Simulation summary

compound	space group	case	functional	remark	result
W3Co2Al3	P-62m	-	HSE06	-	bulk elastic modulus 216 GPa
C₅H₅NTe₃	P1̄	+2.4% (001) biaxial strain, out-of-plane dimension fixed	HISS	-	computed bandgap energy 0.95 eV
AlNi₃Ag₃	R3m	-	SevenNet-l3i5 (machine-learned potential)	-	ΔEf 0.04 eV atom⁻¹
Tl₂O₆BrCl	R3m	-	MACE-MPA-0 (machine-learned potential)	-	Voigt–Reuss–Hill shear modulus 7.16 GPa; polycrystalline Young's modulus (Hill) 18.92 GPa; stiffness matrix element C11 41.29 GPa; stiffness matrix element C12 21.05 GPa; stiffness matrix element C13 13.35 GPa; stiffness matrix element C33 14.06 GPa
In₂Ca₃As₄	C2/m	-	SOGGA	-	mean atomic volume 24.4 A^3/atom
Ag4IrPtNi2Al8	Fmm2	-	LDA	-	DOS within ~0.4 eV of EF 0.306 states/eV per atom
Ti₃SSe₃Te₂	P3m1	-	rev-vdW-DF2	-	DOS within ~0.2 eV of EF 0.423 states/eV per atom
GaFeInF₆	C2	moments aligned in the same direction	PBEsol+U	doubtful: the cell isn't fully relaxed	total magnetic moment per atom 0.44 μB/atom
Zr₂GeC MAX phase	P6₃/mmc	ε_biax = +0.75% in the (0001) plane	HSE06	-	mean atomic volume 16.5 A^3/atom
zinc-blende AlP	F-43m	-	PBEsol	-	hole effective mass mh* harmonically averaged over directions 0.343 m₀
Al₆N₅As	R3	-	SevenNet-l3i5 (machine-learned potential)	-	stiffness matrix element C44 70.69 GPa; VRH Poisson's ratio 0.290; empirical-model Hv 11.71 GPa; polycrystalline longitudinal sound velocity 8.691 km/s; polycrystalline shear wave velocity 4.726 km/s; elastic-constant Debye temperature TD 681.3 K
Cd5CrNi2O8	P4/mmm	-	PBEsol	-	frequency of the lowest Γ-point optical mode (negative values denote imaginary frequencies) -147.3 1/cm
Bi₂AcLi₂Na	P3̄m1	-	SCAN	-	mean atomic volume 27.0 A^3/atom
Sn2PtSe6	C2/m	+2% biaxial strain in the (001) plane	rev-vdW-DF2	-	DOS within ~0.2 eV of EF 0.038 states/eV per atom; strain energy per atom 3.922 meV atom⁻¹; average in-plane stress (tensile positive) 1.270 GPa
Lu₄CSe₃	Cmmm	at the lattice parameters of Lu₄CS₃	r2SCAN	-	DOS within ~0.2 eV of EF 0.239 states/eV per atom
Y2Co4Si3P	P4mm	spins alternating (001) planes	SOGGA	-	DOS within ~0.2 eV of EF 0.621 states/eV per atom; spin polarisation near the Fermi level 15.09 %; maximum site-projected spin moment 0.295 μB; ΔE vs. the FM-initialized calculation 0.00 meV per Co atom
LuYSi₂O₇	C2	at the lattice parameters of YLuGe₂O₇	LMBJ	doubtful	hole effective mass mh* harmonically averaged over directions 3.944 m₀
WMnSrO₆	P312	-	BEEF-vdW	-	ΔEf -2.36 eV atom⁻¹
C₅₀H₆₀N₄S₂	P1̄	at 2 GPa	HSE06+D3(BJ)	doubtful: the cell isn't fully relaxed; without LO-TO splitting	highest phonon wavenumber at q = 0 (without LO–TO splitting) 3250 1/cm
Mo₃NbSe₇Te	P3m1	ε_biax = +1% in the (0001) plane	PBEsol+DMFT	-	maximum dynamically screened moment of a d shell in the paramagnetic state 0.241 μB; maximum instantaneous local moment of a d shell 1.773 μB; quasiparticle mass renormalization 1.155
Ni₃Ru₃Co	Imm2	-	HSE06	-	computed bandgap energy 0.00 eV
BaBiPS4	C2/m	-	r2SCAN	-	mean atomic volume 26.3 A^3/atom
ZnTiO3	R-3	R-3 order with 38% unlike pairs	MACE-MPA-0 (machine-learned potential)	-	mean atomic volume 10.8 A^3/atom
PbAg₇	Fm3̄m	-	LDA	-	DOS within ~0.2 eV of EF 0.278 states/eV per atom